[B3LYP-D4/C-PCM] second TS in the Si-N bond-breaking reaction of the SiCN model cluster Si(CH3)3-NHSiH3 with HF2⁻(aq), 3 further explicit waters, etchant at 1 mol/L, associative path; at this point: Si-N breaks: distance between the central Si and the leaving N = 2.461 angstrom, magnitude of the imaginary wavenumber = 80 1/cm
[B3LYP-D4/C-PCM] first transition state in the aqueous cleavage of the Si-N bond of Si(NH2)2(OH)-NHSiH3 (a cluster model of silicon nitride) by two HF, 3 further explicit waters, etchant at 1 mol/L, its parts already together, associative path; at this point: Si-F forms: distance between the central Si and the leaving N = 1.700 angstrom, magnitude of the imaginary wavenumber = 128 1/cm, r(Si–F, forming) = 2.346 angstrom, angle θ between the incipient bond and the bond to the leaving group (LG) = 79 deg